First-principles data

r²SCAN on HSE06 geometries predicts that S on Si's site next to interstitial H in diamond cubic Si in Fd-3m (charge 0, spin 1/2, about C3v symmetry, nucleus: Si with 4 Si at 2.35 to 2.36 Å, 5.88 Å from the atom with the most spin, mean of 3 alike) (remark: the cell is far too small for this state) has a Voronoi atomic spin population ρ of 0.005 electrons.